First-principles data

Crystal & Symmetry & System & Method & Result & expt. \\
\hline
Y$_2$PdGe & #11 & - & PET-MAD-S 1.6 (machine-learned potential) & lowest optical phonon at the zone centre (negative if imaginary) 79.79 cm⁻¹ & - \\
RbK2PtO4 & I-4m2 & (100) surface, 9.5 Å film & r2SCAN & density of states within about 0.2 eV of the Fermi level 1.413 states/eV per atom & - \\
ordered Cd$_{0.5}$Hg$_{0.5}$S & #122 & neutral Cd$_{\mathrm{Hg}}$ defect, cell size N$_{atoms}$ = 32 & HSE06 & calculated widest gap near the Fermi level 1.335 eV; calculated gap between filled and empty levels 1.335 eV & - \\
In$_3$Al$_2$PAs$_4$ & #44 & (1 0 0) facet, 6.2 Å thick & LDA & ionization potential 5.19 eV & - \\
HfZr$_2$N & #36 & (1 0 0) facet, 4.8 Å thick & PBEsol & work function 3.30 eV & - \\
Hf$_6$GeAs$_2$ & #157 & neutral O$_{\mathrm{i}}$ defect, 27-atom cell, chemical potentials of the pure elements & SevenNet-0 (machine-learned potential) & defect formation energy -3.37 eV & - \\
1T-tungsten(IV) selenide & #164 & - & HISS & calculated band gap 0.00 eV & WSe2 (2H): band gap 1.2 eV (indirect, bulk) \\
Ge2STe & P21/m & (110) surface, 9.9 Å film & HSEsol+SOC & calculated smallest direct gap 1.220 eV & - \\
AuSnInSe$_3$ & #63 & (1 1 0) facet, 11.5 Å thick & HSE06 & mean distance to the nearest neighbour 2.556 Å; distance between the film's outermost nuclei 10.74 Å; shortest distance between two atoms 2.449 Å & - \\
Sc$_5$Ir$_4$Ga & #123 & - & r2SCAN & lattice constant a 3.232 Å; lattice constant c 16.25 Å; density 10.40 g/cm³; mean distance to the nearest neighbour 2.785 Å; shortest distance between two atoms 2.758 Å & - \\
HgZn$_4$S$_2$Te$_3$ & #8 & - & HSE06 & lattice constant a 13.98 Å; lattice constant b 4.193 Å; lattice constant c 10.29 Å & - \\
LaYCu$_2$Si$_2$ & - & (11-20) film, ~8 Å thick, indexed on the ordered crystal's axes & optB88-vdW & density of states within about 0.2 eV of the Fermi level 0.387 states/eV per atom & - \\
strontium selenite (SrSeO$_3$) & #11 & - & HSE12 & calculated smallest direct gap 5.525 eV & - \\
MgZnSeTe & #160 & - & GW (G₀W₀@PBEsol) & calculated widest gap near the Fermi level 1.218 eV; calculated gap between filled and empty levels 1.218 eV & - \\
D022 NbPd$_3$ & - & Zr$_{\mathrm{Pd}}$ defect (site 1 of 2), 1 out of 27 & r2SCAN-L & density of states within about 0.4 eV of the Fermi level 0.571 states/eV per atom & - \\
Ba$_2$Y$_2$Bi$_2$S & #139 & - & BEEF-vdW & density of states within about 0.2 eV of the Fermi level 1.057 states/eV per atom & - \\